Calculations on tetragonal Sr2ZnGa3Al4 (space group No. 115) with r²SCAN+SOC yield an electronic density of states near the Fermi level (within about 0.4 eV) of 0.225 states/eV per atom.